Within hybrid DFT (HSE06), a nearest-neighbor Au_Si–Fe_i pair in diamond cubic silicon (charge 0, spin 3/2, about Cs symmetry, nucleus: Si with 4 Si at 2.34 to 2.40 Å and 1 Fe at 2.61 Å, 2.61 Å from the atom with the most spin) (remark: the isotropic part lacks core polarization) is found to have a ²⁹Si principal hyperfine coupling constant (smallest in magnitude) of -6.21 MHz, a median-magnitude eigenvalue of A(²⁹Si) of -7.49 MHz and a largest-magnitude principal value of the ²⁹Si hyperfine tensor of -8.43 MHz.